DFT results

1. C3Nb2Ta (space group P2/m, No. 10), neutral point defect V_Nb (site 3 of 3), 24-atom cell: PBEsol electronic density of states near the Fermi level (within about 0.4 eV) 0.310 states/eV per atom
2. phenacite-type Ge3N4, (0001) face, 4.7 Å film: HSE06@PBE IP 6.94 eV
3. Al5Cu2 (space group P-1, No. 2): EAM (force field) (remark: doubtful) V/N 13.8 Å³ per atom
4. CuAu-ordered GaInP2 (space group P-4m2, No. 115): PBE+D4 bulk modulus 74 GPa
5. CGeSi2 (space group I2_12_12_1, No. 24): PBEsol bulk modulus 129 GPa
6. In2Ga4P2SbAs3 (space group P1): PBEsol (remark: doubtful: the gap is so narrow that the bands may be inverted) m_h* (harmonic average over directions) 0.057 m_0
7. GeSi (space group Iba2, No. 45): PBEsol electronic density of states near the Fermi level (within about 0.4 eV) 0.146 states/eV per atom
8. GeMoSi (space group I4mm, No. 107): PBEsol a-axis lattice constant 3.246 angstrom, unit cell dimension c 8.013 angstrom, mass density 7.737 g/cm^3, average nearest-neighbor distance 2.619 angstrom, separation of the closest pair of atoms 2.617 angstrom
9. Zr2TiSe6, sheet: r²SCAN E_vac − E_CBM 5.29 eV
10. C2NbV (space group P-6m2, No. 187), (11-20) face, 8.8 Å film: PBEsol electronic density of states near the Fermi level (within about 0.2 eV) 0.648 states/eV per atom
11. Al6AsP2Sb3 (space group Cm, No. 8): PBEsol m_e* 0.12 m_0
12. RuSeTe (space group Pmn2_1, No. 31), (100) face, 7.9 Å film: r²SCAN (remark: doubtful: it includes the strain energy of another functional's geometry) surface energy γ 1.16 J/m2